Formula  Space group  Functional  Result
Mg2PtZn  Pmmn  r²SCAN  ε_2^inter(0.5 eV) 41; ε_2^inter(0.75 eV) 35; ε_2^inter(1 eV) 32; ε_2^inter(1.25 eV) 30; ε_2^inter(1.5 eV) 27; ε_2^inter(2 eV) 16
La2NiTe  R-3m  r2SCAN+rVV10  ε_2^inter(0.5 eV) 48; ε_2^inter(0.75 eV) 30; ε_2^inter(1 eV) 12; ε_2^inter(1.25 eV) 8.6; ε_2^inter(1.5 eV) 9.2; ε_2^inter(2 eV) 8.6
tetragonal SnRhY2  P4/mmm  r²SCAN  ε_2^inter(3 eV) 15; ε_2^inter(5 eV) 8.9
tetragonal Ga3IrNi2  P4/mmm  r²SCAN  ε_2^inter(3 eV) 9.9; ε_2^inter(5 eV) 8.9